First-principles data

According to HSE, Cd on Al's site in wurtzite AlN (P63mc) (charge 0, spin 1/2, about C3v symmetry, nucleus: N with 3 Al at 1.83 to 1.87 Å and 1 Cd at 2.12 Å, 3.49 Å from the atom with the most spin, mean of 3 alike) has a ¹⁴N principal hyperfine coupling constant (smallest in magnitude) of -1.78 MHz, a principal component of A(¹⁴N) with the second-largest magnitude of -1.82 MHz, a principal ¹⁴N hyperfine coupling constant of largest magnitude of 7.62 MHz and a core spin-polarisation contribution to the ¹⁴N Fermi contact term of -3.05 MHz.
According to HSE, the Fe_Ga–P_N complex in GaN (gallium(III) nitride) (charge +1, spin 2, about C3v symmetry, nucleus: N with 1 Fe at 1.91 Å and 3 Ga at 1.96 to 1.98 Å, 1.91 Å from the atom with the most spin, mean of 3 alike) (remark: may be spin-contaminated) has a ¹⁴N principal hyperfine coupling constant (smallest in magnitude) of 2.69 MHz, a principal component of A(¹⁴N) with the second-largest magnitude of 3.52 MHz, a principal ¹⁴N hyperfine coupling constant of largest magnitude of 5.63 MHz and a core spin-polarisation contribution to the ¹⁴N Fermi contact term of -1.46 MHz.
According to HSE, the point defect Mg_B in h-boron nitride (at the measured lattice, charge +1, spin 1, about C3v symmetry, nucleus: N with 3 B at 1.44 to 1.45 Å, 2.42 Å from the atom with the most spin, mean of 6 alike) has a ¹⁴N principal hyperfine coupling constant (smallest in magnitude) of 2.24 MHz, a principal component of A(¹⁴N) with the second-largest magnitude of 2.37 MHz, a principal ¹⁴N hyperfine coupling constant of largest magnitude of 5.72 MHz and a core spin-polarisation contribution to the ¹⁴N Fermi contact term of -1.05 MHz.
At the HSE level, the N_O–Hᵢ complex in MgO (magnesia) (charge +1, spin 1/2, about Cs symmetry, nucleus: N with 1 H at 1.02 Å and 6 Mg at 2.17 to 2.30 Å, part of the defect and with the most spin) shows a ¹⁴N principal hyperfine coupling constant (smallest in magnitude) of -16.9 MHz, a principal component of A(¹⁴N) with the second-largest magnitude of -17.5 MHz, a principal ¹⁴N hyperfine coupling constant of largest magnitude of 89.9 MHz and a core spin-polarisation contribution to the ¹⁴N Fermi contact term of -35.0 MHz.
At the HSE level, the N_O–N_O complex in theta-aluminium oxide (charge -1, spin 1/2, on the O site with 3 Al at a mean 1.79 Å and the O site with 3 Al at a mean 1.79 Å, about C2h symmetry, nucleus: N with 3 Al at 1.78 to 1.85 Å, part of the defect and with the most spin, mean of 2 alike) (remark: this charge is never the stable one) shows a ¹⁴N principal hyperfine coupling constant (smallest in magnitude) of 16.9 MHz, a principal component of A(¹⁴N) with the second-largest magnitude of 17.0 MHz, a principal ¹⁴N hyperfine coupling constant of largest magnitude of 87.4 MHz and a core spin-polarisation contribution to the ¹⁴N Fermi contact term of -23.1 MHz.
According to HSE, Mg on Zr's site next to N on O's site in monoclinic ZrO2 (P21/c) (charge +2, spin 1/2, on the O site with 3 Zr at a mean 2.09 Å, about C1 symmetry, nucleus: N with 2 O at 1.31 to 1.36 Å, 1 Mg at 2.03 Å and 1 Zr at 2.63 Å, part of the defect and with the most spin) has a ¹⁴N principal hyperfine coupling constant (smallest in magnitude) of -4.44 MHz, a principal component of A(¹⁴N) with the second-largest magnitude of -6.42 MHz, a principal ¹⁴N hyperfine coupling constant of largest magnitude of 96.8 MHz and a core spin-polarisation contribution to the ¹⁴N Fermi contact term of -33.1 MHz.
At the HSE level, Tc on Si's site in beta-Si3N4 (P63/m) (charge -2, spin 1/2, about C1 symmetry, nucleus: N with 2 Si at 1.64 Å and 1 Tc at 2.05 Å, 2.05 Å from the atom with the most spin) shows a ¹⁴N principal hyperfine coupling constant (smallest in magnitude) of -1.84 MHz, a principal component of A(¹⁴N) with the second-largest magnitude of -2.86 MHz, a principal ¹⁴N hyperfine coupling constant of largest magnitude of 4.77 MHz and a core spin-polarisation contribution to the ¹⁴N Fermi contact term of -1.49 MHz.
According to HSE, the Mo_In–N_O complex in bixbyite indium sesquioxide (Ia3̄) (charge +1, spin 1/2, on the In site with 6 O at a mean 2.19 Å, about C1 symmetry, nucleus: N with 1 Mo at 1.76 Å and 3 In at 2.25 to 2.46 Å, part of the defect, 1.76 Å from the atom with the most spin) has a ¹⁴N principal hyperfine coupling constant (smallest in magnitude) of -1.31 MHz, a principal component of A(¹⁴N) with the second-largest magnitude of -5.52 MHz, a principal ¹⁴N hyperfine coupling constant of largest magnitude of -9.24 MHz and a core spin-polarisation contribution to the ¹⁴N Fermi contact term of 4.57 MHz.